DFT results

GaB2AsSb2 (space group Imm2)
functional: PET-OMat-S (machine-learned potential)
bulk modulus: 82 GPa

antiperovskite Fe3PdN
functional: LAK
magnetic moment: 1.79 μB/atom

1T-HfSe2 (space group P-3m1), +3% biaxial strain in the (0001) plane, other dimensions held
functional: PBE+D3(BJ)
mean distance to the nearest neighbour: 2.694 Å
shortest distance from Se to its first shell of neighbours: 2.694 Å
longest distance from Se to its first shell of neighbours: 2.694 Å

In2GaAs3 (space group I-4m2)
functional: MACE-MPA-0 (machine-learned potential)
shear modulus (Hill average): 23.02 GPa
Young's modulus (Hill average): 60.49 GPa
elastic constant C11: 91.27 GPa
elastic constant C12: 24.45 GPa
elastic constant C13: 46.20 GPa
elastic constant C33: 71.42 GPa